Computed values

We ran hybrid DFT (HSE06) on a neutral gallium vacancy (site 1 of 4) in Ga4Al4P5As3 (space group P1) (32-atom cell) (remark: doubtful: the moment doesn't fit the electron count, so bands are partly filled on this k-mesh) and found that its calculated width of the largest electronic gap close to EF is 1.074 eV, its calculated energy gap between occupied and unoccupied states is 0.000 eV, its net spin magnetization integrated over the cell is 1.499 μB and its highest spin moment of any atom is 0.264 μB. We ran HSE06@PBE on antimony at the magnesium position in MgSiO3 (magnesium metasilicate) (space group C2/m) (25% Sb) and found that its calculated width of the largest electronic gap close to EF is 1.483 eV, its calculated energy gap between occupied and unoccupied states is 1.443 eV, its net spin magnetization integrated over the cell is 1 μB and its highest spin moment of any atom is 0.228 μB. In experiments on undoped MgSiO3 (enstatite, Pbca), the band gap is 8.8 eV (300 K, normal-incidence specular reflectance). When a neutral indium vacancy (site 3 of 4) in Sc3In4GaBAl3N12 (space group P3) (24-atom cell) is calculated with PBEsol0 (remark: doubtful), the calculated width of the largest electronic gap close to EF is 1.846 eV. When Cs2SiF6 (cesium hexafluorosilicate) (space group Fm-3m) is calculated with DFT (r2SCAN), the calculated width of the largest electronic gap close to EF is 8.094 eV and the calculated energy gap between occupied and unoccupied states is 8.094 eV. When tantalum at the molybdenum position in W2MoS6 (space group P1) (1 in 4) is calculated with r2SCAN+rVV10, the calculated width of the largest electronic gap close to EF is 0.863 eV and the calculated energy gap between occupied and unoccupied states is 0.000 eV. We ran r2SCANh on F substituting for O in LiNbO2 (space group P63/mmc) (1 in 16) (remark: doubtful) and found that its calculated width of the largest electronic gap close to EF is 0.314 eV, its net spin magnetization integrated over the cell is 0.500 μB and its highest spin moment of any atom is 0.117 μB. When GaAl4AsSb4 (space group P1) is calculated with rSCAN, the calculated width of the largest electronic gap close to EF is 1.121 eV and the calculated energy gap between occupied and unoccupied states is 1.121 eV. We ran mBJ on GeSi5N8 (space group Pm) and found that its calculated width of the largest electronic gap close to EF is 5.373 eV and its calculated energy gap between occupied and unoccupied states is 5.373 eV. We ran DFT (LDA) on ordered Si0.5Ge0.5 (space group P-3m1) and found that its calculated width of the largest electronic gap close to EF is 0.435 eV and its calculated energy gap between occupied and unoccupied states is 0.435 eV. In the lab, Si0.5Ge0.5 (alloy, amorphous) shows an optical gap of 1.43 eV (film, hydrogenated a-Si,Ge:H, about 50 at.% Ge, magnetron sputtered, Tauc plot). We ran DFT (PBE) on a neutral Hf vacancy in HfZrSe4 (space group I-4m2) (30-atom cell) and found that its calculated width of the largest electronic gap close to EF is 0.229 eV and its calculated energy gap between occupied and unoccupied states is 0.000 eV. When phosphorus at the sulfur position (next to 3 Mg and 1 Zn) in Mg2CdZnS4 (space group R3m) (1 in 16) is calculated with hybrid DFT (HSE06), the calculated width of the largest electronic gap close to EF is 2.040 eV, the calculated energy gap between occupied and unoccupied states is 0.000 eV, the net spin magnetization integrated over the cell is 1 μB and the highest spin moment of any atom is 0.329 μB. We ran hybrid DFT (HSE06) on InGa2Al2As5 (space group Cm) and found that its calculated width of the largest electronic gap close to EF is 1.087 eV and its calculated energy gap between occupied and unoccupied states is 1.087 eV.